Calculated properties

Crystal	Symmetry	Theory	Result
Pb(OH)$_{4}$	I4$_{1}$, no. 80	r2SCAN+rVV10	mass density 5.54 g cm⁻³; energy above the convex hull of competing phases 53 meV/atom; cohesive energy per atom 3.65 eV per atom
TaOI$_{2}$	C2/m, no. 12	r2SCAN+D4	mass density 6.83 g cm⁻³; energy above the convex hull of competing phases -16 meV/atom